{"formula": "Hf2Zr2VS10", "sg": "P3m1", "case": "Br replacing S (Br_{S}) (site 2 of 10), 1-in-30 replacement", "xc": "r²SCAN+D3(BJ)", "a-axis length [Å]": 3.590, "cell length c [Å]": 29.10, "⟨d⟩ from the doped site to its 3 NNs [Å]": 2.805, "per-atom volume change ΔV/V0 [%]": 0.579}
{"formula": "Fe3Ge", "sg": "Fm-3m", "case": "Co replacing Fe (Co_{Fe}) (next to 4 Fe and 4 Ge), 1-in-24 replacement", "xc": "r2SCAN", "a-axis length [Å]": 5.752, "⟨d⟩ from the doped site to its 8 NNs [Å]": 2.470, "per-atom volume change ΔV/V0 [%]": 0.005}
{"formula": "Ga5Al3P2As6", "sg": "Pm", "xc": "r2SCAN", "a-axis length [Å]": 6.883, "cell length b [Å]": 3.975, "cell length c [Å]": 13.17}
{"formula": "CoNi2Au3Sn6", "sg": "C2/m", "case": "Pd replacing Ni (Pd_{Ni}), x_Pd = 25%", "xc": "r2SCAN", "a-axis length [Å]": 12.84, "cell length b [Å]": 4.141, "cell length c [Å]": 8.927, "⟨d⟩ from the doped site to its 8 NNs [Å]": 2.718, "per-atom volume change ΔV/V0 [%]": 1.558}
{"formula": "InGa2Al3Sb6", "sg": "Cm", "case": "Ge replacing Ga (Ge_{Ga}) (site 2 of 2), 1-in-6 replacement", "xc": "r2SCAN", "a-axis length [Å]": 14.60, "cell length b [Å]": 4.424, "cell length c [Å]": 12.47, "⟨d⟩ from the doped site to its 4 NNs [Å]": 2.711, "per-atom volume change ΔV/V0 [%]": 0.765}
{"formula": "MoAl5", "sg": "P6_322", "case": "Sb replacing Mo (Sb_{Mo}), 1-in-8 replacement", "xc": "r2SCAN", "a-axis length [Å]": 4.903, "cell length c [Å]": 8.940, "⟨d⟩ from the doped site to its 12 NNs [Å]": 2.926, "per-atom volume change ΔV/V0 [%]": 2.471}
{"formula": "TiMo2GaC2", "sg": "P63/mmc", "case": "Zn substituting for Ga, 1 in 8", "xc": "r2SCAN", "a-axis length [Å]": 2.992, "cell length c [Å]": 18.60, "⟨d⟩ from the doped site to its 12 NNs [Å]": 2.879, "per-atom volume change ΔV/V0 [%]": -0.052}
{"formula": "rubidium chloride", "sg": "R3m", "xc": "r2SCAN", "a-axis length [Å]": 4.560, "cell length c [Å]": 24.06}
{"formula": "SrSnSe2", "sg": "Cm", "xc": "HSE06", "a-axis length [Å]": 6.220, "cell length b [Å]": 6.164, "cell length c [Å]": 6.229, "D_calc [g/cm3]": 5.066, "mean nearest-neighbor separation [Å]": 2.863, "mean Se–neighbor distance (6 nearest neighbors) [Å]": 3.109}
{"formula": "PdGeSe4", "sg": "P-1", "case": "As replacing Ge (As_{Ge}), 1-in-6 replacement", "xc": "rVV10", "a-axis length [Å]": 3.731, "cell length b [Å]": 6.089, "cell length c [Å]": 6.450, "⟨d⟩ from the doped site to its 6 NNs [Å]": 2.667, "per-atom volume change ΔV/V0 [%]": -0.142}
{"formula": "Ni6GeTe2", "sg": "I4mm", "xc": "r2SCAN", "a-axis length [Å]": 3.715, "cell length c [Å]": 18.75}
{"formula": "UMnO4", "sg": "Imma", "case": "Cu replacing Mn (Cu_{Mn}), 1-in-4 replacement", "xc": "PBEsol", "a-axis length [Å]": 6.561, "cell length b [Å]": 6.917, "cell length c [Å]": 6.361, "⟨d⟩ from the doped site to its 6 NNs [Å]": 2.164, "per-atom volume change ΔV/V0 [%]": -1.833}
{"formula": "Ga3AlP2As2", "sg": "Fmm2", "case": "S replacing P (S_{P}), 1-in-8 replacement", "xc": "r2SCAN", "a-axis length [Å]": 7.886, "cell length b [Å]": 7.896, "cell length c [Å]": 11.11, "⟨d⟩ from the doped site to its 4 NNs [Å]": 2.461, "per-atom volume change ΔV/V0 [%]": 0.411}
{"formula": "rhombohedral bismuth selenide", "sg": "R-3m", "case": "Ge replacing Bi (Ge_{Bi}), 1-in-14 replacement", "xc": "r²SCAN+D3(BJ)", "a-axis length [Å]": 4.120, "cell length c [Å]": 29.21, "⟨d⟩ from the doped site to its 6 NNs [Å]": 2.868, "per-atom volume change ΔV/V0 [%]": -1.734}
{"formula": "Ta2MoCo9", "sg": "P-3m1", "xc": "r2SCAN", "a-axis length [Å]": 5.069, "cell length c [Å]": 6.206, "D_calc [g/cm3]": 11.88, "mean nearest-neighbor separation [Å]": 2.511, "minimum distance between any two atoms [Å]": 2.503}
{"formula": "Ca2BiS", "sg": "R-3m", "case": "O replacing S (O_{S}), 1-in-7 replacement", "xc": "r2SCAN", "a-axis length [Å]": 4.046, "cell length c [Å]": 22.91, "⟨d⟩ from the doped site to its 6 NNs [Å]": 2.559, "per-atom volume change ΔV/V0 [%]": -2.867}
{"formula": "cubic BAs", "sg": "F-43m", "case": "Zn substituting for B, 1 in 16", "xc": "r2SCAN", "a-axis length [Å]": 4.837, "⟨d⟩ from the doped site to its 4 NNs [Å]": 2.288, "per-atom volume change ΔV/V0 [%]": 3.170}
{"formula": "RuRhCo3", "sg": "Cm", "xc": "r2SCAN", "a-axis length [Å]": 8.219, "cell length b [Å]": 3.644, "cell length c [Å]": 5.818, "D_calc [g/cm3]": 10.20, "mean nearest-neighbor separation [Å]": 2.556, "conventional unit-cell parameter β [degrees]": 134.7}
{"formula": "KScTl2I6", "sg": "R3", "case": "Br replacing I (Br_{I}) (site 1 of 2), 1-in-18 replacement", "xc": "r2SCAN", "a-axis length [Å]": 8.477, "cell length c [Å]": 21.34, "⟨dNN⟩ at the dopant site [Å]": 2.638, "per-atom volume change ΔV/V0 [%]": -1.162}
{"formula": "ordered Ga0.875Al0.125As", "sg": "Fmm2", "xc": "r2SCAN", "a-axis length [Å]": 8.018, "cell length b [Å]": 16.03, "cell length c [Å]": 11.33}
{"formula": "Cd3SSe2", "sg": "P31m", "case": "P replacing Se (P_{Se}) (site 2 of 2), 1-in-12 replacement", "xc": "r2SCAN", "a-axis length [Å]": 7.390, "cell length c [Å]": 6.984, "⟨d⟩ from the doped site to its 4 NNs [Å]": 2.511, "per-atom volume change ΔV/V0 [%]": -0.718}
{"formula": "stannite copper zinc germanium selenide", "case": "In replacing Cu (In_{Cu}), 1-in-10 replacement", "xc": "r2SCAN", "a-axis length [Å]": 5.656, "cell length c [Å]": 11.28, "⟨d⟩ from the doped site to its 4 NNs [Å]": 2.602, "per-atom volume change ΔV/V0 [%]": 3.605}
{"formula": "SrSiAs2O8", "case": "(100) slab, slab thickness of about 12 Å, surface indexed in the ordered cell", "xc": "PBEsol", "a-axis length [Å]": 5.220, "cell length b [Å]": 7.300, "mean nearest-neighbor separation [Å]": 1.770, "separation of the outermost nuclei along the surface normal [Å]": 11.16}
{"formula": "CdHg3Se3Te", "sg": "R3m", "xc": "PBEsol", "a-axis length [Å]": 8.802, "cell length c [Å]": 10.80, "D_calc [g/cm3]": 7.414, "mean nearest-neighbor separation [Å]": 2.672, "mean Hg–neighbor distance (4 nearest neighbors) [Å]": 2.702}
{"formula": "Mg4AlNbO8", "sg": "F-43m", "xc": "r2SCAN", "a-axis length [Å]": 8.361}
{"formula": "Ti2Ru3RhAl2", "sg": "Pmm2", "case": "W replacing Ru (W_{Ru}) (next to 2 Al, 2 Rh, 4 Ru and 6 Ti), 1-in-12 replacement", "xc": "r2SCAN", "a-axis length [Å]": 3.047, "cell length b [Å]": 4.262, "cell length c [Å]": 8.593, "⟨d⟩ from the doped site to its 14 NNs [Å]": 2.825, "per-atom volume change ΔV/V0 [%]": 0.734}
{"formula": "SrAuSbSe3", "sg": "P21/m", "case": "La substituting for Sr, 1 in 4", "xc": "r2SCAN", "a-axis length [Å]": 8.353, "cell length b [Å]": 4.060, "cell length c [Å]": 9.665, "⟨d⟩ from the doped site to its 9 NNs [Å]": 3.177, "per-atom volume change ΔV/V0 [%]": -1.318}
{"formula": "TiCuAl5", "sg": "R3m", "xc": "PBEsol", "a-axis length [Å]": 2.811, "cell length c [Å]": 47.41}
{"formula": "chalcopyrite cadmium tin arsenide", "case": "Pb replacing Sn (Pb_{Sn}), 1-in-10 replacement", "xc": "r2SCAN", "a-axis length [Å]": 6.162, "cell length c [Å]": 12.04, "⟨d⟩ from the doped site to its 4 NNs [Å]": 2.714, "per-atom volume change ΔV/V0 [%]": 0.551}
{"formula": "FrLi2As", "sg": "Pmmn", "xc": "HSE06", "a-axis length [Å]": 4.502, "cell length b [Å]": 7.138, "cell length c [Å]": 6.875, "D_calc [g/cm3]": 4.687, "mean nearest-neighbor separation [Å]": 2.847, "minimum distance between any two atoms [Å]": 2.613}
{"formula": "CoPd", "sg": "P-6m2", "xc": "PBEsol", "a-axis length [Å]": 2.649, "cell length c [Å]": 4.193, "D_calc [g/cm3]": 10.77, "mean nearest-neighbor separation [Å]": 2.595, "mean Pd–neighbor distance (12 nearest neighbors) [Å]": 2.622}
{"formula": "InGa6As3Sb4", "sg": "Imm2", "xc": "r2SCAN", "a-axis length [Å]": 4.241, "cell length b [Å]": 4.242, "cell length c [Å]": 41.95}